First-principles data

Sr3Ir2Ga3 (Cmcm), 193Ir Mössbauer spectrum by DFT-r2SCAN => Ir Mössbauer ΔE$_Q$ -1.54 mm/s, main component V$_{zz}$ of the EFG tensor at Ir -9.78 ×10²¹ V/m², η$_Q$(Ir) 0.38
I$\bar{4}$2d silica(001) with a Pnma dicalcium stannide (100) overlayer by r2SCAN+rVV10 => interface separation energy 1.33 J/m^2, dipole-induced potential shift at the interface -0.46 eV